The etch step (*O)SiF3 + PF3(g) → *OPF2 + SiF4(g) (PF3 breaking the last Si-O back bond; once the site has reacted with 2 HF) on a-SiO₂ with 4.1 surface OH sites per nm² (reaction site: Si, initial bonds to F: 1.56, 1.57 and 1.57 Å, to O: 1.60 Å, bond broken: 1.60 Å, cell area: 1.45 nm²) was studied in HSE06-D3(BJ)//r2SCAN+rVV10 with a CCSD(T) cluster correction (remark: not checked against measurements; one patch of a glass that a learned potential made; one site of one small amorphous model; the surface is metastable, as it has a lower form), where its adsorption energy before reaction (negative if bound) equals -0.31 eV, its reaction energy (from the separated reactants to the separated products) equals 0.35 eV and its reaction energy (from the separated reactants to the adsorbed products, before desorption) equals 0.12 eV.

the gas-phase reaction SeBr2 + NH3 → SeBr(NH2) + HBr was studied in transition-state theory on ωB97M(2)//PBE0-D3(BJ) (remark: not checked against measurements; the barrier from the reactants' complex may be much higher), where its log10 of the rate per molecule in s⁻¹ under 100 Pa of the co-reactant (200 °C) equals -1.3, its log10 of the rate per molecule in s⁻¹ under 100 Pa of the co-reactant (300 °C) equals -0.7 and its log10 of the rate per molecule in s⁻¹ under 100 Pa of the co-reactant (400 °C) equals -0.2.

An O atom (neighbours Ga at 1.86 Å (which has 3 O), Ga at 1.92 Å (4 O), In at 2.19 Å (5 O); H at 2.24 Å; 1.88 Å from the defect) at an O vacancy holding one H (charge 0; as H on metal; the missing O was bonded to 3 Ga; nearest metals Ga at 1.9 Å, Ga at 1.9 Å, Ga at 2.5 Å, Ga at 3.3 Å and Ga at 3.3 Å) in non-crystalline In–Ga–Zn oxide with [In]:[Ga]:[Zn] = 1:3:2 was studied in r2SCAN (remark: not checked against measurements; a learned potential made the glass; this form is never the stable one in HSE06), where its isotropic ¹⁷O hyperfine coupling equals -73.7 MHz, its principal ¹⁷O hyperfine value (smallest in size) equals -61.9 MHz, its principal ¹⁷O hyperfine value (middle in size) equals -62.7 MHz and its principal ¹⁷O hyperfine value (largest in size) equals -96.6 MHz.

Within HSE06-D3(BJ)//r2SCAN+rVV10, the reaction [C6H6N]* + Hf(MeCp)2Me2 → Me* + [C6H6N]Hf(MeCp)2Me (Hf(MeCp)2Me2 = dimethylbis(methylcyclopentadienyl)hafnium) at a full inhibitor layer of aniline (bound by aniline + OH* → C6H6N* + H2O; 4.2 per nm²) on amorphous HfO₂ film surface with an areal OH density of 6.7/nm² (1.19 nm² supercell) (remark: not checked against measurements; a higher saddle may lie on the way; from a constrained structure, not a true saddle; one patch of a glass that a learned potential made) is found to have a transition-state energy (relative to the separated reactants) of 1.49 eV.